Calculated properties

| crystal | symmetry | case | method | result |
|---|---|---|---|---|
| MnHf2Se4 | C2/m, no. 12 | fixed Hf2MnS4 cell | r²SCAN | nearest-neighbor distance averaged over all atoms 2.548 Å; Se-site bond distance averaged over the first neighbor shell 2.599 Å |
| RuCr3 | Pm-3n, no. 223 | fixed Cr3Co cell | GGA-PBEsol | nearest-neighbor distance averaged over all atoms 2.283 Å; mean distance between the ruthenium site and the 12 closest atoms 2.480 Å |